Computed values

Task: estimate the r2SCAN result for W3Mn2 (P4/mmm).
Answer: bulk modulus 215 GPa

Task: estimate the strained cells' stresses (r²SCAN) result for Na2MgSiO4 (Pc).
Answer: longitudinal modulus, as AMSET was given it 133 GPa

Q: What does r2SCAN give for Sc₃Mg₂Pd₃ (P4mm)?
A: The volume is 18.7 Å³ per atom.

Q: What does r2SCAN give for α-manganese arsenide (P6₃/mmc)?
A: The density is 6.21 g/cm³, the energy above competing phases is -66 meV/atom, the cohesive energy is 3.49 eV/atom and the states at Fermi level is 0.40 per eV per atom.
Experimentally, it has a density of 6.17 g/cm³ (powder, 293 K).